First-principles data

Formula & Symmetry & Case & Method & Result \\
\hline
CdZnGeO4 & Imma & on the lattice of CdZnSnO4 & evGW0@PBEsol & calculated energy gap 1.41 eV \\
Ag5Cu & Pmmm & - & PET-MAD-S 1.6 (machine-learned potential) & G$_{Hill}$ 33.50 GPa; Young's modulus (Voigt–Reuss–Hill average) 89.78 GPa; Poisson's ratio (Voigt–Reuss–Hill average) 0.340; aggregate compressional wave velocity V$_P$ 3.694 km s⁻¹; polycrystalline transverse sound velocity 1.820 km s⁻¹; Debye characteristic temperature from elastic data 239.0 K \\